Calculated properties

compound	symmetry	theory	density [g/cm³]	energy above competing phases [meV/atom]	cohesive energy [eV/atom]	measured
Rb3BiBr6	Pnma	r2SCAN+rVV10	4.25	-7	2.97	Rb3BiBr6 (phase not stated): density = 4.19 g/cm³ (single crystal)